formula  symmetry  theory  electronic permittivity  ionic permittivity  refractive index  birefringence  reflectance below the gap  electronic polarisability [Å³ per formula unit]
Ruddlesden-Popper La₂CoO₄  #139  r2SCAN+U and HSE06  4.69  48.3  2.17  0.079  0.136  12.6